Simulation summary

Compound  Functional  Remark  Result
gas-phase reaction Y(OEt)3 → Y(OH)(OEt)2 + C2H4  ωB97M-V//PBE0-D3(BJ)  not checked against measurements  enthalpy of reaction at 298 K 56.3 kJ mol⁻¹; ΔrG (298 K, 1 bar) 9 kJ mol⁻¹; ΔrG (500 K, 1 bar) -25 kJ mol⁻¹; ΔrG (700 K, 1 bar) -60 kJ mol⁻¹
the gas-phase dissociative electron attachment e⁻ + SiF2I → SiF2 + I⁻  PBE0-D3(BJ)//ωB97X-D3(BJ)  not checked against measurements  Eth (thermochemical, 0 K) -1.58 eV